compound, case, functional, remark, Bader charge of the In atom [e], total Bader charge of the ligands [e], outward displacement of the In atom [Å], length of the In atom's shortest bond to the surface [Å], number of the In atom's remaining bonds to the surface
clean bixbyite In2O3(111), "top In atom (originally bonded to 5 O) carrying 3 Cl and 2 PMe3 (the surface has 3 H on its O atoms), 1.78 nm² surface cell", r2SCAN+rVV10, a state may be metastable, 1.56, -1.45, 2.74, 2.21, 1